Computed values

Formula	Space group	System	Method	Result
InGa4AlP6	R3	-2% biaxial strain in the (0001) plane	r2SCAN+D3(BJ)	lowest optical phonon at the zone centre (negative if imaginary) 72.97 cm⁻¹; mean electronic relative permittivity 8.877; long-wavelength refractive index (mean over directions) 2.979
AgO	P42/mmc	+0.75% biaxial strain in the (001) plane	PET-OMat-S (machine-learned potential)	lowest optical phonon at the zone centre (negative if imaginary) 106.5 cm⁻¹
AlB2-type ZrB$_{2}$	-	-3.6% biaxial strain in the (0001) plane, other dimensions held	PET-MAD-S 1.6 (machine-learned potential)	lowest optical phonon at the zone centre (negative if imaginary) 471.4 cm⁻¹
MoCoNiSi$_{6}$	I4mm, no. 107	-	SevenNet-l3i5 (machine-learned potential)	lowest optical phonon at the zone centre (negative if imaginary) 122.8 cm⁻¹
Na$_{6}$S$_{5}$O	P3, no. 143	-	MACE-MPA-0 (machine-learned potential)	lowest optical phonon at the zone centre (negative if imaginary) 61.00 cm⁻¹
Ba$_{2}$SnPbO$_{6}$	Fm-3m, no. 225	-1% biaxial strain in the (001) plane	PET-MAD-S 1.6+D3(BJ) (machine-learned potential)	lowest optical phonon at the zone centre (negative if imaginary) -101.1 cm⁻¹
HfZr$_{3}$O$_{8}$	Pmm2, no. 25	-	GGA-PBE	lowest optical phonon at the zone centre (negative if imaginary) 57.13 cm⁻¹
InI$_{3}$	-	freestanding sheet	PET-OMAD-S (machine-learned potential)	lowest optical phonon at the zone centre (negative if imaginary) 35.16 cm⁻¹
wurtzite InSb	-	+3% biaxial strain in the (11-20) plane, other dimensions held	LDA	lowest optical phonon at the zone centre (negative if imaginary) 34.39 cm⁻¹
Ta3Nb2C5	Cm	-	MACE-MPA-0 (machine-learned potential)	lowest optical phonon at the zone centre (negative if imaginary) 104.4 cm⁻¹
Na$_{8}$GaNbO$_{8}$	C2/m, no. 12	-	SevenNet-l3i5 (machine-learned potential)	lowest optical phonon at the zone centre (negative if imaginary) -116.0 cm⁻¹
tetragonal SiS2	I-42d	-	PBE+D3(BJ)	lowest optical phonon at the zone centre (negative if imaginary) 132.6 cm⁻¹
S	P3$_{2}$21, no. 154	+3% uniaxial strain along [1-100], other dimensions held	PET-MAD-S 1.6+D3(BJ) (machine-learned potential)	lowest optical phonon at the zone centre (negative if imaginary) 110.6 cm⁻¹
GaAlAsSb	P3m1	+2% biaxial strain in the (0001) plane	PET-OMAD-S (machine-learned potential)	lowest optical phonon at the zone centre (negative if imaginary) 53.72 cm⁻¹
Co$_{3}$Pd$_{2}$Ni$_{3}$	Pm, no. 6	-	MACE-MPA-0 (machine-learned potential)	lowest optical phonon at the zone centre (negative if imaginary) 78.84 cm⁻¹
CoCdO$_{3}$	C2/c, no. 15	-	SevenNet-l3i5 (machine-learned potential)	lowest optical phonon at the zone centre (negative if imaginary) 45.73 cm⁻¹
LiInF$_{2}$	P4/mmm, no. 123	-	SevenNet-0 (machine-learned potential)	lowest optical phonon at the zone centre (negative if imaginary) -294.4 cm⁻¹
AlNbO$_{4}$	P2$_{1}$, no. 4	-	SevenNet-0 (machine-learned potential)	lowest optical phonon at the zone centre (negative if imaginary) 88.66 cm⁻¹
WC-type ZrS	P-6m2, no. 187	-	r²SCAN	lowest optical phonon at the zone centre (negative if imaginary) 305.1 cm⁻¹
TaNbMoP$_{3}$	Amm2, no. 38	-	PET-MAD-S 1.6 (machine-learned potential)	lowest optical phonon at the zone centre (negative if imaginary) 98.49 cm⁻¹
θ-Al$_{2}$O$_{3}$	-	+3.38% shear strain between [001] and [010]	rigid-ion Morse (force field)	lowest optical phonon at the zone centre (negative if imaginary) 173.3 cm⁻¹
BaSrHfPbO$_{6}$	F-43m, no. 216	-	SevenNet-l3i5 (machine-learned potential)	lowest optical phonon at the zone centre (negative if imaginary) -141.3 cm⁻¹
NaCaLaBr$_{6}$	P312, no. 149	-	AM05	lowest optical phonon at the zone centre (negative if imaginary) 20.78 cm⁻¹
TiVGe2Si2	F222	-	PET-MAD-S 1.6 (machine-learned potential)	lowest optical phonon at the zone centre (negative if imaginary) 131.4 cm⁻¹